First-principles data

SevenNet-l3i5 (machine-learned potential) run on Pb2Sn3HgS6 (space group Cm) finished: bulk modulus K = 29 GPa